First-principles data

Q: What does r2SCAN+rVV10 give for amorphous Si/Ti-doped Al2O3 (16 cation % Si and 5 cation % Ti) (remark: a learned potential made the glass)?
A: The material density is 3.09 g/cm^3.

Task: estimate the r2SCAN+rVV10 result for amorphous B0.63N0.37:H (27 at.% H, density 2.363 g/cm³) (remark: a learned potential made the glass; the glass is under strong stress).
Answer: pressure in the simulation cell 10.4 GPa

Q: What does r2SCAN+rVV10 give for amorphous germanium-arsenic-selenium (46 at.% Ge, 18 at.% As and 36 at.% Se) (remark: a learned potential made the glass; this method failed its lab check; its conductivities tend to be low)?
A: The thermal conductivity at 300 K from Allen-Feldman theory is 0.202 W/(m K) and the heat diffusivity at 300 K is 0.135 mm²/s.

Task: estimate the r2SCAN+rVV10 result for amorphous In60Sn40 oxide (remark: a learned potential made the glass).
Answer: material density 6.80 g/cm^3